Relaxed structures from a DFT study of RuCp2 adsorbed on bare Ta(110)

They can include metastable forms and reference structures, such as a clean host or a free molecule. Learned potentials proposed many of the starting structures, and made any amorphous part.

A slab (C10H10RuTa64), relaxed in r2SCAN+rVV10 with the first 32 atoms held:
85
Lattice="11.4097 0 0 -3.8032 10.7572 0 0 0 28" pbc="T T F"
Ta 0.951 1.345 5
Ta 3.803 1.345 5
Ta 6.656 1.345 5
Ta 9.508 1.345 5
Ta 0 4.034 5
Ta 2.852 4.034 5
Ta 5.705 4.034 5
Ta 8.557 4.034 5
Ta -0.951 6.723 5
Ta 1.902 6.723 5
Ta 4.754 6.723 5
Ta 7.606 6.723 5
Ta -1.902 9.412 5
Ta 0.951 9.412 5
Ta 3.803 9.412 5
Ta 6.656 9.412 5
Ta 0 0 7.329
Ta 2.852 0 7.329
Ta 5.705 0 7.329
Ta 8.557 0 7.329
Ta -0.951 2.689 7.329
Ta 1.902 2.689 7.329
Ta 4.754 2.689 7.329
Ta 7.606 2.689 7.329
Ta -1.902 5.379 7.329
Ta 0.951 5.379 7.329
Ta 3.803 5.379 7.329
Ta 6.656 5.379 7.329
Ta -2.852 8.068 7.329
Ta 0 8.068 7.329
Ta 2.852 8.068 7.329
Ta 5.705 8.068 7.329
Ta 6.649 1.339 9.649
Ta 0.953 1.356 9.65
Ta 2.835 4.033 9.631
Ta 5.709 4.048 9.648
Ta 1.881 6.733 9.646
Ta 4.747 6.738 9.629
Ta 7.598 6.713 9.639
Ta -1.907 9.418 9.645
Ta 0.937 9.42 9.643
Ta 3.79 9.412 9.633
Ta 6.659 9.411 9.625
Ta 3.788 1.349 9.676
Ta 9.512 1.348 9.662
Ta -0.011 4.033 9.663
Ta 8.563 4.035 9.663
Ta -0.963 6.728 9.654
Ta 5.702 8.038 11.829
Ta 2.831 0.014 11.935
Ta 4.793 2.718 11.94
Ta 7.613 2.665 11.872
Ta 0.799 5.443 11.909
Ta 6.613 5.355 11.921
Ta 9.403 5.438 11.925
Ta 8.555 8.048 11.869
Ta -0.024 8.121 11.912
Ta 2.816 8.075 11.892
Ta -3.779 10.746 11.897
Ta 1.95 10.698 11.873
Ta 4.731 10.748 11.853
Ta 10.421 2.754 12.026
Ta 3.718 5.381 12.007
Ta 1.91 2.74 12.08
C 2.14 4.554 13.691
Ru 0.545 1.569 13.919
C 3.621 2.7 13.876
C 4.439 4.001 13.891
H 1.284 5.119 14.116
C 3.474 5.115 14.104
C 2.188 3.069 14.226
H 5.655 10.539 14.336
H 4.006 1.852 14.446
H 5.35 4.043 14.487
C 10.239 0.358 14.824
H 3.556 5.763 14.969
H 9.294 2.373 15.107
H 8.007 9.561 15.165
C 10.13 1.71 15.279
H 2.029 3.105 15.3
C 7.655 10.568 15.328
C 0.686 0.815 16.098
C -0.134 1.982 16.068
H 0.082 2.924 16.549
H 1.638 0.715 16.597

A slab (C10H10RuTa64), relaxed in r2SCAN+rVV10 with the first 32 atoms held:
85
Lattice="11.4097 0 0 -3.8032 10.7572 0 0 0 28" pbc="T T F"
Ta 0.951 1.345 5
Ta 3.803 1.345 5
Ta 6.656 1.345 5
Ta 9.508 1.345 5
Ta 0 4.034 5
Ta 2.852 4.034 5
Ta 5.705 4.034 5
Ta 8.557 4.034 5
Ta -0.951 6.723 5
Ta 1.902 6.723 5
Ta 4.754 6.723 5
Ta 7.606 6.723 5
Ta -1.902 9.412 5
Ta 0.951 9.412 5
Ta 3.803 9.412 5
Ta 6.656 9.412 5
Ta 0 0 7.329
Ta 2.852 0 7.329
Ta 5.705 0 7.329
Ta 8.557 0 7.329
Ta -0.951 2.689 7.329
Ta 1.902 2.689 7.329
Ta 4.754 2.689 7.329
Ta 7.606 2.689 7.329
Ta -1.902 5.379 7.329
Ta 0.951 5.379 7.329
Ta 3.803 5.379 7.329
Ta 6.656 5.379 7.329
Ta -2.852 8.068 7.329
Ta 0 8.068 7.329
Ta 2.852 8.068 7.329
Ta 5.705 8.068 7.329
Ta 0.97 1.37 9.644
Ta -0.005 4.036 9.617
Ta 2.862 4.03 9.632
Ta 5.713 4.052 9.647
Ta -0.962 6.721 9.633
Ta 1.901 6.705 9.622
Ta 7.597 6.732 9.648
Ta 3.787 9.411 9.612
Ta 3.816 1.357 9.668
Ta 6.662 1.366 9.665
Ta 9.514 1.355 9.656
Ta 8.547 4.035 9.654
Ta 4.758 6.729 9.65
Ta -1.912 9.414 9.656
Ta 0.938 9.406 9.66
Ta 6.63 9.399 9.66
Ta 0.944 5.354 11.846
Ta 2.794 0.004 11.9
Ta 1.912 2.69 11.883
Ta 10.432 2.703 11.95
Ta 4.705 2.809 11.925
Ta 3.827 5.364 11.894
Ta 6.65 5.428 11.922
Ta 9.488 5.389 11.888
Ta -2.785 8.001 11.893
Ta 2.878 8.035 11.865
Ta 0.006 8.053 11.892
Ta 0.058 0.006 12.037
Ta 8.467 -0.001 11.999
Ta 5.574 0.107 11.969
Ta 7.585 2.727 11.958
Ta 5.724 8.138 11.999
C 9.085 1.504 13.673
C 10.637 1.452 13.806
C 6.139 9.966 13.769
Ru 3.04 9.68 13.856
C 11.099 0.08 14.141
C 8.695 0.028 14.16
H 6.152 8.956 14.224
H 8.561 2.226 14.316
H 0.389 8.021 14.324
H -0.276 2.258 14.359
C 1.212 8.583 14.768
H 0.385 10.662 14.947
H -3.509 10.634 15.016
H 8.61 0.099 15.242
H 2.675 6.957 15.228
C 1.172 9.956 15.165
C 2.377 7.988 15.344
C 2.31 10.195 15.981
C 3.04 8.977 16.101
H 6.372 0.387 16.426
H 3.965 8.838 16.641

A slab (C10H10RuTa64), relaxed in rev-vdW-DF2 with the first 32 atoms held:
85
Lattice="11.4314 0 0 -3.8105 10.7776 0 0 0 28.0532" pbc="T T F"
Ta 0.953 1.348 5.01
Ta 3.81 1.348 5.01
Ta 6.669 1.348 5.01
Ta 9.526 1.348 5.01
Ta 0 4.042 5.01
Ta 2.857 4.042 5.01
Ta 5.716 4.042 5.01
Ta 8.573 4.042 5.01
Ta -0.953 6.736 5.01
Ta 1.906 6.736 5.01
Ta 4.763 6.736 5.01
Ta 7.621 6.736 5.01
Ta -1.906 9.43 5.01
Ta 0.953 9.43 5.01
Ta 3.81 9.43 5.01
Ta 6.669 9.43 5.01
Ta 0 0 7.343
Ta 2.857 0 7.343
Ta 5.716 0 7.343
Ta 8.573 0 7.343
Ta -0.953 2.694 7.343
Ta 1.906 2.694 7.343
Ta 4.763 2.694 7.343
Ta 7.621 2.694 7.343
Ta -1.906 5.389 7.343
Ta 0.953 5.389 7.343
Ta 3.81 5.389 7.343
Ta 6.669 5.389 7.343
Ta -2.857 8.083 7.343
Ta 0 8.083 7.343
Ta 2.857 8.083 7.343
Ta 5.716 8.083 7.343
Ta 2.841 4.04 9.649
Ta 4.759 6.746 9.646
Ta 6.674 9.433 9.642
Ta 6.659 1.345 9.67
Ta 0.955 1.36 9.674
Ta 3.796 1.353 9.7
Ta 9.53 1.353 9.674
Ta -0.009 4.039 9.686
Ta 8.582 4.04 9.683
Ta 5.72 4.052 9.668
Ta -0.964 6.739 9.673
Ta 1.886 6.743 9.667
Ta 7.616 6.724 9.655
Ta -1.909 9.44 9.665
Ta 0.936 9.438 9.663
Ta 3.795 9.429 9.653
Ta 5.708 8.059 11.844
Ta 7.642 2.663 11.898
Ta 6.639 5.361 11.926
Ta 9.436 5.434 11.939
Ta 0.809 5.455 11.925
Ta -0.027 8.131 11.928
Ta 2.822 8.08 11.911
Ta 8.567 8.065 11.883
Ta 1.942 10.722 11.889
Ta -3.79 10.775 11.922
Ta 4.742 10.761 11.857
Ta 2.835 0.017 11.958
Ta 4.811 2.717 11.973
Ta 10.456 2.743 12.042
Ta 3.738 5.379 12.019
Ta 1.924 2.748 12.11
C 2.157 4.571 13.714
C 3.645 2.717 13.927
C 4.458 4.018 13.934
Ru 0.59 1.556 13.97
H 1.292 5.143 14.135
C 3.492 5.136 14.129
C 2.207 3.088 14.265
H 5.904 10.345 14.414
H 4.031 1.863 14.5
H 5.382 4.067 14.523
C 10.421 0.229 14.919
H 3.576 5.813 14.982
H 9.283 2.166 15.094
C 10.179 1.588 15.31
H 2.043 3.14 15.347
H -3.105 9.618 15.346
C -3.559 10.598 15.463
C -0.141 2.008 16.094
C 0.786 0.918 16.188
H -0.018 2.996 16.533
H 1.743 0.932 16.704

A slab (C10H10RuTa64), relaxed in vdW-DF2 with the first 32 atoms held:
85
Lattice="11.7143 0 0 -3.9048 11.0444 0 0 0 28.7476" pbc="T T F"
Ta 0.976 1.381 5.134
Ta 3.905 1.381 5.134
Ta 6.834 1.381 5.134
Ta 9.762 1.381 5.134
Ta 0 4.142 5.134
Ta 2.928 4.142 5.134
Ta 5.857 4.142 5.134
Ta 8.786 4.142 5.134
Ta -0.976 6.902 5.134
Ta 1.953 6.902 5.134
Ta 4.881 6.902 5.134
Ta 7.809 6.902 5.134
Ta -1.953 9.663 5.134
Ta 0.976 9.663 5.134
Ta 3.905 9.663 5.134
Ta 6.834 9.663 5.134
Ta 0 0 7.525
Ta 2.928 0 7.525
Ta 5.857 0 7.525
Ta 8.786 0 7.525
Ta -0.976 2.761 7.525
Ta 1.953 2.761 7.525
Ta 4.881 2.761 7.525
Ta 7.809 2.761 7.525
Ta -1.953 5.523 7.525
Ta 0.976 5.523 7.525
Ta 3.905 5.523 7.525
Ta 6.834 5.523 7.525
Ta -2.928 8.283 7.525
Ta 0 8.283 7.525
Ta 2.928 8.283 7.525
Ta 5.857 8.283 7.525
Ta 0.976 1.392 9.908
Ta 3.888 1.39 9.938
Ta 6.823 1.38 9.909
Ta 9.765 1.386 9.915
Ta -0.002 4.137 9.92
Ta 2.916 4.144 9.902
Ta 8.793 4.142 9.926
Ta 5.858 4.15 9.911
Ta -0.984 6.902 9.909
Ta 1.935 6.902 9.902
Ta 4.876 6.914 9.891
Ta 7.809 6.894 9.888
Ta -1.958 9.668 9.9
Ta 0.962 9.669 9.9
Ta 3.89 9.666 9.886
Ta 6.832 9.664 9.88
Ta 5.849 8.263 12.14
Ta 4.854 11.033 12.148
Ta 0.026 0.002 12.211
Ta 7.81 2.735 12.185
Ta 6.812 5.511 12.189
Ta 0.856 5.566 12.206
Ta 9.687 5.572 12.225
Ta -0.016 8.316 12.207
Ta 2.904 8.283 12.175
Ta 8.784 8.268 12.175
Ta -0.998 11.04 12.223
Ta 1.977 11.005 12.173
Ta 4.913 2.79 12.279
Ta 10.708 2.812 12.338
Ta 1.956 2.776 12.392
Ta 3.839 5.523 12.353
C 2.201 4.673 14.143
Ru 0.514 1.619 14.291
C 3.697 2.795 14.315
C 4.495 4.074 14.396
C 3.558 5.206 14.521
C 2.238 3.166 14.601
H 1.357 5.236 14.569
H 4.065 1.929 14.86
H 5.434 4.11 14.935
H 5.997 10.639 14.964
H 3.683 5.97 15.278
C 10.597 0.261 15.451
H 9.448 2.185 15.596
H 2.019 3.123 15.666
C 10.343 1.626 15.815
H -3.295 9.953 15.916
C -3.756 10.923 16.006
C -0.259 2.081 16.575
C 0.677 1.001 16.694
H -0.143 3.071 16.989
H 1.628 1.038 17.202
